First-principles data

## CaCl2, two-dimensional crystal, -1.5% uniaxial strain in its plane, at right angles to a shortest lattice vector
HSE06@PBE results
electron affinity χ: 1.64 eV

## LiAlCl4, two-dimensional crystal
PBEsol results
electron affinity χ: 2.94 eV

## Bi3SbTe6, two-dimensional crystal, +1.2% biaxial strain in its plane
HSE06 results
electron affinity χ: 4.42 eV

## CdH2O2, two-dimensional crystal
HSE06 results
electron affinity χ: 1.69 eV

## SnS2, two-dimensional crystal
PBE results
electron affinity χ: 5.26 eV

## SnO, sheet, +0.8% uniaxial strain in its plane, at right angles to a shortest lattice vector
PBEsol results
electron affinity χ: 2.52 eV

## WMoSe4, two-dimensional crystal, -2.4% biaxial strain in its plane
HSE06@PBE results
remark: doubtful: the step to a band edge, which was taken from another method's bands, may not hold here
electron affinity χ: 3.27 eV

## SnPtSe4, two-dimensional crystal, -1.5% biaxial strain in its plane
PBE results
electron affinity χ: 4.62 eV